First-principles data

| crystal | symmetry | system | functional | result |
|---|---|---|---|---|
| (112)-oriented ScNiGa<sub>2</sub> surface | No. 63 | spin-unpolarized | r2SCAN meta-GGA | workfunction 4.27 eV |
| B1 YN | - | - | r²SCAN+rVV10 | modulus of elasticity in shear 131 GPa; Young's modulus of elasticity 314 GPa |
| NbMnCo<sub>2</sub> | No. 225 | - | r2SCAN meta-GGA | ΔH<sub>f</sub> -0.23 eV/atom |
| pyrochlore-type Sr<sub>2</sub>Bi<sub>2</sub>O<sub>7</sub> | - | - | BEEF-vdW, with faces that a learned potential relaxed and DFT didn't | 5 nm particle formation energy from slabs optimized with a machine learning potential rather than DFT -1.582 eV/atom |
| Zn<sub>2</sub>InAsSe<sub>2</sub> | No. 44 | - | r²SCAN+rVV10 | crystal density 5.43 g/cc; decomposition energy ΔE<sub>d</sub> (compound minus competing phases) 40 meV/atom; E<sub>coh</sub> per atom 3.04 eV/atom |
| CsNa<sub>4</sub>LiLu<sub>8</sub>Y<sub>2</sub>O<sub>18</sub> | No. 12 | - | r2SCAN meta-GGA | ΔH<sub>f</sub> -3.25 eV/atom |
| Ta6Au5C4 | R-3m | (0001) surface | r2SCAN meta-GGA | E<sub>ad</sub> (intact H<sub>2</sub>O, r2SCAN) -0.27 eV |
| NiAuBe | No. 99 | - | r²SCAN+rVV10 | crystal density 12.57 g/cc; E<sub>coh</sub> per atom 4.39 eV/atom; electronic density of states at the Fermi level N(E<sub>F</sub>) 0.441 per eV per atom |